DFT results

formula; space group; system; theory; result
BeCd6Te7; R3; constrained to the BeHg6Te7 lattice; PET-OMAD-S (machine-learned potential); "Hill shear modulus 15.38 GPa; polycrystalline Young's modulus (Hill) 40.99 GPa; elastic modulus C11 64.94 GPa; elastic modulus C12 30.26 GPa; elastic modulus C13 26.84 GPa; elastic modulus C33 69.68 GPa"
CdClI; P21/m; -; LDA; "Hill shear modulus 9.28 GPa; polycrystalline Young's modulus (Hill) 24.10 GPa; VRH Poisson's ratio 0.298"
C16H22Br6F2As2Sn; P-1; -; rVV10; "Hill shear modulus 3.89 GPa; polycrystalline Young's modulus (Hill) 10.42 GPa; VRH Poisson's ratio 0.339"
Pd4AuCuSn4; Pm; -; MACE-MPA-0 (machine-learned potential); "Hill shear modulus 21.42 GPa; polycrystalline Young's modulus (Hill) 59.85 GPa; VRH Poisson's ratio 0.397; polycrystalline P-wave velocity 3.559 km s⁻¹; S-wave velocity of the polycrystalline material 1.472 km s⁻¹; Debye temperature derived from elastic moduli 184.2 K"